{"formula": "Li2BaY4Te6", "sg": "No. 160", "xc": "r²SCAN", "calculated density [g cm⁻³]": 5.49, "E_compound − E_competing phases [meV per atom]": 43, "cohesive energy per atom [eV atom⁻¹]": 4.23, "DOS(EF) [per eV per atom]": 0.37}
{"formula": "SnBiSb2", "sg": "No. 166", "xc": "G0W0 from r²SCAN", "inelastic lifetime τ of 2 eV electrons in the G0W0 approximation [fs]": 12.1, "G₀W₀ IMFP for 2 eV electrons [nm]": 17.3, "G₀W₀ IMFP for 5 eV electrons [nm]": 2.9, "quasihole lifetime at 2 eV from one-shot GW [fs]": 8.3, "inelastic mean free path (IMFP) of 2 eV holes from G₀W₀ [nm]": 9.3}
{"formula": "GeTe3", "sg": "P3m1", "xc": "r²SCAN", "magnetic moment per atom [μB per atom]": 0.00}
{"formula": "HgS", "sg": "No. 62", "case": "temperature: 600, bands: hse06, carriers: electrons, doping: 19", "xc": "r²SCAN's bands fitted to HSE06's (with spin-orbit coupling)", "input bandgap (HSE06+SOC) [eV]": 2.62}
{"formula": "InAlTe2ICl", "sg": "No. 156", "xc": "r²SCAN+rVV10 with independent particles and HSE06's gap, at 589 nm", "birefringence Δn at 589 nm for a photon energy below the direct gap": 0.161, "sub-direct-gap refractive index n(589 nm)": 2.54}
{"formula": "V2P2O7", "sg": "No. 15", "xc": "r²SCAN+U", "largest site-resolved magnetic moment [μB]": 2.27, "magnetisation μ0M [T]": 0.00, "energy of the lowest non-ferromagnetic order relative to the ferromagnetic state [meV per magnetic atom]": -26}
{"formula": "CoNi2Pt2", "sg": "C2/m", "xc": "r²SCAN+rVV10", "largest site-resolved magnetic moment [μB]": 2.10, "magnetisation μ0M [T]": 0.80, "magnitude of the spin polarisation of the Fermi-level density of states [%]": 68, "energy of the lowest non-ferromagnetic order relative to the ferromagnetic state [meV per magnetic atom]": 72}
{"formula": "ZnGaPS", "sg": "R3m", "case": "temperature: 300, grain: 20", "xc": "r²SCAN", "lattice thermal conductivity along the most conductive direction at 300 K (BTE, r2SCAN) [W/(m·K)]": 26.49, "κL (avg., isotopically pure, 300 K, r2SCAN-BTE) [W/(m·K)]": 25.56, "four-phonon (4ph) share of scattering among the phonons responsible for heat transport at 300 K from the Peierls–Boltzmann equation in r2SCAN [%]": 12.4, "Λ50 at 300 K (phonon BTE, r2SCAN) [nm]": 319.9, "κ_lat along the a axis at 300 K from the phonon Boltzmann equation in r2SCAN [W/(m·K)]": 26.49, "b-axis κl at T = 300 K obtained by solving the BTE with the r²SCAN functional [W/(m·K)]": 26.49}
{"formula": "KBaPb2Hf2TiTaS12", "sg": "No. 6", "xc": "r²SCAN", "heat of formation [eV atom⁻¹]": -1.48}
{"formula": "Si3C13", "sg": "No. 3", "xc": "r²SCAN+rVV10", "heat of formation [eV atom⁻¹]": 0.18}
{"formula": "BaCu2SiTe4", "sg": "No. 9", "case": "temperature: 600, bands: hse06, carriers: holes, doping: 19", "xc": "strained cells' stresses (r²SCAN+rVV10)", "longitudinal elastic stiffness given to AMSET [GPa]": 61}
{"formula": "InZrSe3", "sg": "No. 148", "xc": "r²SCAN", "remark": "or more", "heaviest principal electron mass [mₑ]": 50}
{"formula": "SrTaO2N", "sg": "No. 9", "xc": "r²SCANh", "calculated Eg^dir [eV]": 2.33, "calculated SOC-corrected band gap [eV]": 2.27, "calculated density [g cm⁻³]": 7.98, "E_compound − E_competing phases [meV per atom]": -36, "experiment": "SrTaO2N (perovskite, I4/mcm): optical gap = 2.1 eV (powder, 298 K, diffuse reflectance onset), optical gap = 2.2 eV (diffuse reflectance)"}
{"formula": "KInGaAlS4", "sg": "No. 15", "xc": "HSEsol", "magnetic moment per atom [μB per atom]": 0.00}
{"formula": "Be2GaF7", "sg": "R-3", "xc": "r²SCAN", "ion-clamped dielectric constant (r²SCAN)": 1.81}
{"formula": "LiCaN4", "sg": "No. 123", "xc": "r²SCAN", "modulus of elasticity in shear [GPa]": 49, "Young's modulus E [GPa]": 119}
{"formula": "LaAsF", "sg": "No. 64", "xc": "r²SCAN", "magnetic moment per atom [μB per atom]": 0.00}
{"formula": "Gd2W4O15", "sg": "No. 14", "xc": "r²SCAN", "B0 [GPa]": 48}
{"formula": "CuSbTeSe", "sg": "No. 156", "xc": "HSE", "cell volume per atom [Å³ per atom]": 26.2}
{"formula": "BiInSi2Te6", "sg": "R3", "case": "temperature: 900, bands: hse06, carriers: electrons, doping: 19", "xc": "strained cells' stresses (r²SCAN+rVV10)", "longitudinal elastic stiffness given to AMSET [GPa]": 44}
{"formula": "Cr(SO4)F", "sg": "No. 15", "xc": "HSE", "calculated band gap [eV]": 4.67}
{"formula": "SrAs", "sg": "No. 189", "case": "temperature: 300, grain: 50", "xc": "Boltzmann equation in PET-MAD, on a structure that the potential relaxed and DFT didn't", "average lattice thermal conductivity at 300 K from the Boltzmann transport equation with a machine-learned potential [W/(m·K)]": 3.43, "κL along the highest-κL direction (BTE, MLIP, 300 K) [W/(m·K)]": 3.56, "phonon thermal conductivity κph in the direction where it is lowest, from the Boltzmann equation with an ML potential at 300 K [W/(m·K)]": 3.36, "lattice thermal conductivity anisotropy ratio κ_max/κ_min at 300 K (BTE, machine-learned potential)": 1.06, "isotopically pure mean κL at 300 K (MLIP, BTE) [W/(m·K)]": 3.45, "mean frequency-normalised phonon linewidth at 300 K from MLIP-based Boltzmann transport [%]": 1.32}
{"formula": "SrY2Te8Se2", "sg": "P-4m2", "xc": "vdW-DF3-opt2", "heat of formation [eV atom⁻¹]": -0.90}
{"formula": "Bi2Te3", "sg": "No. 164", "xc": "r²SCAN+rVV10", "heat of formation [eV atom⁻¹]": -0.27, "experiment": "Bi2Te3 (R-3m): formation enthalpy = -77.4 kJ/mol (298 K)"}
{"formula": "CuTaVO6", "sg": "P21/c", "case": "temperature: 300", "xc": "Boltzmann equation in r²SCAN", "remark": "without scattering by spins", "directionally averaged lattice contribution to the thermal conductivity at 300 K (DFT, r2SCAN) [W/(m·K)]": 4.35, "worst-direction phonon thermal conductivity kph at 300 K (Boltzmann transport, r2SCAN) [W/(m·K)]": 2.96, "κL,max/κL,min at 300 K (r2SCAN, BTE)": 2.17}
{"formula": "ScZr4Si3", "sg": "No. 140", "xc": "r²SCAN", "heat of formation [eV atom⁻¹]": -0.81}
{"formula": "Be2SiO4", "sg": "No. 82", "case": "temperature: 300", "xc": "r²SCAN", "lattice thermal conductivity along the most conductive direction at 300 K (BTE, r2SCAN) [W/(m·K)]": 85.83, "κL (avg., isotopically pure, 300 K, r2SCAN-BTE) [W/(m·K)]": 84.08, "four-phonon (4ph) share of scattering among the phonons responsible for heat transport at 300 K from the Peierls–Boltzmann equation in r2SCAN [%]": 1.6, "Λ50 at 300 K (phonon BTE, r2SCAN) [nm]": 98.2, "κ_lat along the a axis at 300 K from the phonon Boltzmann equation in r2SCAN [W/(m·K)]": 85.83, "b-axis κl at T = 300 K obtained by solving the BTE with the r²SCAN functional [W/(m·K)]": 85.83}
{"formula": "Ba2SrAl6Si2O16", "sg": "C2", "case": "(10-1) surface", "xc": "r²SCAN", "surface energy [J/m^2]": 1.48}
{"formula": "Li2CdBr4", "sg": "Cmmm", "xc": "r²SCAN+rVV10", "B0 [GPa]": 25}
{"formula": "PbZnO2", "sg": "No. 63", "xc": "Boltzmann equation in r²SCAN+rVV10", "remark": "relaxed again to a b axis 7% shorter than its try's", "mean phonon Γ/ω (r2SCAN, 300 K) [%]": 5.6}
{"formula": "Li5SbO5", "sg": "C2/m", "xc": "r²SCAN", "calculated density [g cm⁻³]": 3.69, "E_compound − E_competing phases [meV per atom]": -17, "cohesive energy per atom [eV atom⁻¹]": 4.28}
{"formula": "CaLu3CO3", "sg": "No. 47", "xc": "r²SCAN", "heat of formation [eV atom⁻¹]": -2.60}